First-principles data

When a Zn atom (bonded to 4 O; 3.48 Å from the defect) at interstitial H (charge -1; as H on metal; nearest metals Zn at 1.6 Å, Zn at 1.8 Å, Zn at 2.9 Å, In at 3.3 Å and Ga at 3.5 Å) in amorphous 1:2:1 indium-gallium-zinc oxide is calculated with HSE06 on r2SCAN geometries (remark: such values missed their lab check; a learned potential made the glass; usually not the lowest form at this charge; includes a lasting rearrangement of the glass), the ⁶⁷Zn quadrupolar coupling constant C_Q is 21.9 MHz.

When a Si atom (bonded to 3 N at 1.75 to 1.85 Å and 2 Si at 2.28 to 2.47 Å; 1.3 Å from the defect's centre; 4.7 Å into the amorphous Si3N4 from the interface at the N face (000-1) of GaN) at an N vacancy (charge -1; 5.3 Å into the amorphous Si3N4 from the interface at the N face (000-1) of GaN) in a stack of Si3N4/GaN (polar faces) is calculated with PBEsol ΔSCF on HSE06 geometries (remark: atoms' shifts narrowly missed their lab check; one small model of the interface; the frozen core made Si's shifts 12% too large in test molecules), the E_B(Si 2p, with defect) − E_B(Si 2p, same atom without defect) is -1.53 eV, the initial-state Si 2p binding energy shift relative to the same atom in the defect-free structure is -1.10 eV and the Si 2p chemical shift due to final-state effects, relative to the same atom in the defect-free system is -0.43 eV.

We ran PBEsol ΔSCF on r2SCAN+rVV10 geometries on a surface Si atom (bonded to 2 Si, and to C of the adsorbate; 0.3 Å above the adsorbate-free surface's top heavy atom) beside intact adsorbed pyridine on bare 2×2 adatom–rest-atom reconstructed (111) face of Si (adsorption density 0.65 nm⁻²) (remark: the real surface's full reconstruction is left out) and found that its BE(Si 2p3/2) relative to E_vac of the surface prior to adsorption (single-line experimental calibration) is 104.50 eV and its Si 2p3/2 CLS relative to the substrate component is 0.28 eV.

When a Zn atom (bonded to 4 O; 2.42 Å from the defect) at an O vacancy holding two H (charge 0; as two H on metals; the missing O was bonded to 2 Ga and 1 Zn; nearest metals Ga at 1.8 Å, Ga at 2.4 Å, Zn at 2.6 Å, Ga at 3.0 Å and Ga at 3.6 Å) in amorphous In-Ga-Zn oxide (In:Ga:Zn = 1:4:1) is calculated with LAK on r2SCAN geometries (remark: such values missed their lab check; a learned potential made the glass; includes a lasting rearrangement of the glass), the ⁶⁷Zn quadrupolar coupling constant C_Q is 29.1 MHz.